{"compound": "ZrTaRu", "system": "(110) film, about 11 Å thick, with Co for the outermost Ru", "method": "DFT (r2SCAN)", "work function Φ [eV]": 3.9}
{"compound": "PdAu2", "space_group": "R-3m", "system": "(10-11) surface, 3.7 Å film", "method": "PET-OMat-S (machine-learned potential)", "surface energy γ [J m-2]": 1.1}